Compound	Symmetry	Functional	Remark	E_f [eV per atom]
TiVSi	P4/nmm	hybrid DFT (HSE06)	doubtful: it includes the strain energy of another functional's geometry	-0.8